DFT results

Formula	Space group	System	Functional	Remark	Result
SiC	F-43m	C-site Si at the (111) ESF, charge 0	r²SCAN	not checked against measurements	ΔE<sub>seg</sub> (site adjacent to the fault plane, nearest position, negative = segregation favored) -0.032 eV; change in fault energy per 1% of sites, estimated for a dilute random solid solution 2.2 mJ/m²
Ag	Fm-3m	substitutional Ru solute on the Ag site at a coherent (111) twin boundary	r²SCAN	not checked against measurements	ΔE<sub>seg</sub> (site adjacent to the fault plane, nearest position, negative = segregation favored) 0.101 eV; segregation energy at the lowest-energy site near the fault (negative = bound) 0.013 eV